Computed values

The (100) surface plane of Pt₂CuIn in I4/mmm (6.0 Å thick) was studied in r2SCAN+SOC, where its specific surface energy equals 1.61 J/m^2. Within HSE06, the (10-10) surface of ZrCoC in P-62m (10.3 Å film) (remark: doubtful: it includes the strain energy of another functional's geometry) is found to have a specific surface energy of 2.33 J/m^2. Within PBEsol, the (101̄1) surface plane of Eu₂O₂S in P3̄m1 (11.9 Å thick) is found to have a specific surface energy of 1.36 J/m^2. The (311) surface plane of CaTl₃ in Pm3̄m (4.3 Å thick) was studied in PBEsol, where its specific surface energy equals 0.63 J/m^2. The (010) surface plane of Zr₂Ta₃Ge₄ in P2₁/c (10.4 Å thick) was studied in BEEF-vdW (remark: doubtful: it includes the strain energy of another functional's geometry), where its specific surface energy equals 2.12 J/m^2. Within LDA, the (110) surface of YAuAgIn in F-43m (7.3 Å film) (remark: doubtful: it includes the strain energy of another functional's geometry) is found to have a specific surface energy of 1.43 J/m^2. The (112̄0) surface plane of copper indium sulfide in R3m (7.8 Å thick) was studied in LDA (remark: doubtful: it includes the strain energy of another functional's geometry), where its specific surface energy equals 0.52 J/m^2. Within PET-MAD-S 1.6 (machine-learned potential), the (112̄0) surface plane of In₂Ga₂BAs₅ in R3m (4.0 Å thick) is found to have a specific surface energy of 0.36 J/m^2. The (010) surface plane of wolframite-type scandium niobate in P2/c (17.0 Å thick) was studied in LDA (remark: doubtful: it includes the strain energy of another functional's geometry), where its specific surface energy equals 1.14 J/m^2. Within SOGGA, the (0001) surface plane of Fe₆ZrGe₄ in R3̄m (6.6 Å thick) (remark: not the ground state; doubtful: it includes the strain energy of another functional's geometry) is found to have a specific surface energy of 1.97 J/m^2. Within HISS, the (110) surface plane of Hf₂NbGa in P4/mmm (4.9 Å thick) (remark: doubtful: it includes the strain energy of another functional's geometry) is found to have a specific surface energy of 2.06 J/m^2. Within MACE-MPA-0 (machine-learned potential), the (110) surface plane of TiPd in P4/mmm (15.8 Å thick) is found to have a specific surface energy of 1.73 J/m^2. Within PET-MAD-S 1.6 (machine-learned potential), the (101̄0) surface plane of HfRh₃Ge₂ in P6₃/mmc (11.0 Å thick) is found to have a specific surface energy of 1.93 J/m^2. The (112̄0) surface plane of Zr₂N₂Te in P6₃/mmc (7.3 Å thick) was studied in PET-OMAD-S (machine-learned potential), where its specific surface energy equals 1.19 J/m^2. Within PBEsol, the (111) surface plane of L12 VRh₃ (4.3 Å thick) is found to have a specific surface energy of 2.52 J/m^2. The (10-10) surface of FeCo3Ni8 in P-31m (3.7 Å film) was studied in PBEsol+SOC, where its specific surface energy equals 2.77 J/m^2. Within MACE-MPA-0 (machine-learned potential), the (100) surface plane of Ni₂AuIn in I4̄m2 (5.7 Å thick) is found to have a specific surface energy of 1.36 J/m^2. The (101̄0) surface plane of LaPdHg in P6̄2m (20.0 Å thick) was studied in SCAN+rVV10 (remark: doubtful: it includes the strain energy of another functional's geometry), where its specific surface energy equals 1.27 J/m^2. The (100) surface plane of K₂CuNbS₄ in Fddd (6.9 Å thick) was studied in r2SCAN, where its specific surface energy equals 1.08 J/m^2. The (101) surface of WFe5Al4 in P4/mmm (11.3 Å film) was studied in PBEsol, where its specific surface energy equals 2.81 J/m^2. The (112̄0) surface plane of ScPdSi in P6̄m2 (4.2 Å thick) was studied in r2SCAN+SOC, where its specific surface energy equals 1.74 J/m^2. Within AM05, the (100) surface plane of Ca₂Au₂Cu in Immm (8.4 Å thick) is found to have a specific surface energy of 1.19 J/m^2. Within HSEsol, the (100) surface plane of CaRuCoSi₂ in I4̄m2 (6.0 Å thick) (remark: doubtful: it includes the strain energy of another functional's geometry) is found to have a specific surface energy of 2.20 J/m^2. The (001) surface of MgRh4Se8 in F-43m (10.4 Å film) was studied in rMS-RPBEl (remark: doubtful: it includes the strain energy of another functional's geometry), where its specific surface energy equals 0.26 J/m^2. The (110) surface plane of CrGeO₄ in I4₁md (4.4 Å thick) was studied in LDA (remark: doubtful: it includes the strain energy of another functional's geometry), where its specific surface energy equals 1.50 J/m^2. The (101̄0) surface plane of HfZr₂ in P6/mmm (4.3 Å thick) was studied in r2SCAN+D3(BJ)-ATM, where its specific surface energy equals 2.22 J/m^2. The (110) surface plane of MgSc₂Zn in P4mm (4.4 Å thick) was studied in PBEsol, where its specific surface energy equals 1.12 J/m^2. Within r2SCAN, the (100) surface plane of WAlO₄ in Cmmm (15.9 Å thick) is found to have a specific surface energy of 2.47 J/m^2. The (112̄0) surface plane of BaIrGa₂ in R3̄m (8.6 Å thick) was studied in r2SCAN, where its specific surface energy equals 0.99 J/m^2. The (112̄0) surface plane of Ru₂PtNi in R3m (4.0 Å thick) was studied in PBEsol, where its specific surface energy equals 2.79 J/m^2. Within MS-PBEl, the (110) surface of InSn2Te4 in I-42d (3.7 Å film) (remark: doubtful: it includes the strain energy of another functional's geometry) is found to have a specific surface energy of 0.19 J/m^2. The (001) surface plane of barium chromate in Cmcm (11.9 Å thick) was studied in PET-MAD-S 1.6 (machine-learned potential), where its specific surface energy equals 0.29 J/m^2.